Computed values

A gain peak (mostly the Ge-H stretch of GeH bonded to Ge and two Si) in the infrared difference spectrum (after less before, reacting groups only, field normal to the surface, 20 cm-1 line width) of the step SiH2Cl2(g) → SiHCl2* + H* (at two bonded surface atoms (bare Ge and bare Ge)) on otherwise hydrogen-terminated Si(110) surface (computational cell 1.3 nm² in area) was studied in r2SCAN+rVV10 (remark: not checked against measurements; this method's intensities are noisy on Si and Ge, and weak ones by twofold or more; the product may have lower forms), where its per-cell gain in infrared absorption intensity, given as that of one equally tall line equals 9.3 km/mol.
A gain peak (mostly the rock of CH3 bonded to N; the higher in wavenumber of 2 such) in the infrared difference spectrum (after less before, reacting groups only, field normal to the surface, 20 cm-1 line width) of the step N-H* + SiMe2(NMe2)2 → N-SiMe(NMe2)2* + CH4 on β-Si3N4(0001) surface terminated with 6.0 NH2 and 6.0 NH per nm² (computational cell 1.5 nm² in area) was studied in r2SCAN+rVV10 (remark: not checked against measurements; the product may have lower forms), where its per-cell gain in infrared absorption intensity, given as that of one equally tall line equals 18 km/mol.
A gain peak (mostly the O-H stretch of OH bonded to Si) in the infrared difference spectrum (after less before, reacting groups only, field normal to the surface, 20 cm-1 line width) of the step O-HfCl3* + NH3 → O-HfCl2(NH2)* + HCl (earlier: HfCl4 binds at O-H and loses Cl as HCl) on alpha-cristobalite SiO2 (101) surface carrying 4.9 × 10¹⁴ single silanols/cm² (computational cell 1.6 nm² in area) was studied in r2SCAN+rVV10 (remark: not checked against measurements; the product may have lower forms), where its per-cell gain in infrared absorption intensity, given as that of one equally tall line equals 6.1 km/mol.
Within r2SCAN+rVV10, a gain peak (mostly the O-H stretch of weakly hydrogen-bonded OH bonded to two Al) in the infrared difference spectrum (after less before, reacting groups only, field normal to the surface, 20 cm-1 line width) of the step O-H* + MoF6 → O-MoF5* + HF on hydroxylated α-Al2O3(0001), with 15.3 bridging OH per nm² (1.4 nm² cell) (remark: not checked against measurements; the product may have lower forms) is found to have a per-cell gain in infrared absorption intensity, given as that of one equally tall line of 51 km/mol.